r²SCAN+rVV10//rev-vdW-DF2 run on Al(N(CH3)2)3 adsorbed on Al/Sc-terminated Al3Sc(111) precovered with 2.0 (MeCp) per nm², periodic surface cell of 2.03 square nanometres (remark: the same calculation in rev-vdW-DF2 missed its lab check on clean surfaces; the surface itself rearranges) finished: surface binding energy of the adsorbate, Eb (negative if bound) = -1.61 eV, ΔE_ads relative to the clean surface (positive = weaker adsorption) = 0.52 eV
r²SCAN+rVV10//rev-vdW-DF2 run on SiCl4 on Si-terminated NbSi2(10-12) with 13.7 preadsorbed Si atoms per nm², periodic surface cell of 1.53 square nanometres (remark: the same calculation in rev-vdW-DF2 missed its lab check on clean surfaces; the layer has a lower arrangement that the search missed) finished: surface binding energy of the adsorbate, Eb (negative if bound) = -0.45 eV, ΔE_ads relative to the clean surface (positive = weaker adsorption) = -0.04 eV
rev-vdW-DF2//r²SCAN+rVV10 run on ZnEt2 adsorbed on GaAs(100)-(2×2), ending in As dimers with one H each, non-dissociative adsorption, θ = 0.78 nm⁻² (remark: not checked against measurements) finished: adsorption energy, negative when adsorption is favourable = -0.56 eV
RPBE-D3//r²SCAN+rVV10 run on ZrCp(NMe2)3 adsorbed on a free monolayer of MoS2, with one top S in 16 missing, non-dissociative adsorption, θ = 0.72 nm⁻² (remark: not checked against measurements; the gap nearly closes, so it's sensitive to the cell and method) finished: adsorption energy, negative when adsorption is favourable = -0.95 eV